DFT-PBEsol run on titanium chromium carbide (Ti₂Cr₂C₃) in No. 12 finished: density of states N(E) averaged over approximately EF ± 0.2 eV = 0.660 states/eV per atom
DFT-HSE06 run on zirconium vanadium carbide (ZrV₂C₂) in No. 71 finished: density of states N(E) averaged over approximately EF ± 0.2 eV = 0.276 states/eV per atom